Calculated properties

We ran DFT-HSE06 on InTi4NiSe8 in F-43m and found that its largest spin moment on one atom is 0.559 μB.
We ran DFT-r2SCAN on anhydrous copper nitroprusside (FeCuC5N6O) (-0.8% biaxial strain in the (110) plane) and found that its largest spin moment on one atom is 0.702 μB, its energy relative to the unstrained cell is 1.101 meV/atom and its mean in-plane stress, positive in tension is -0.824 GPa.
When TiVF6 in I4/mmm (on the lattice of ZrVF6) is calculated with r2SCANh, the largest spin moment on one atom is 2.628 μB.
When Na2MgCuF6 in R3 is calculated with DFT-PBEsol, the largest spin moment on one atom is 0.781 μB.